{"compound": "bixbyite In2O3", "system": "cobalt replacing indium, charge -1, spin 3/2, on the In site with 6 O at a mean 2.19 Å, about C2 symmetry, nucleus: In with 6 O at 2.16 to 2.21 Å, 3.78 Å from the atom with the most spin, mean of 2 alike", "method": "HSE06", "quadrupolar coupling constant CQ of ¹¹⁵In [MHz]": 155, "ηQ": 0.12, "local spin population from Voronoi analysis [electrons]": 0.002, "s contribution to the site's PAW-sphere spin magnetisation [electrons]": 0.001, "p-projected spin magnetization within the atom's PAW sphere [electrons]": 0.001}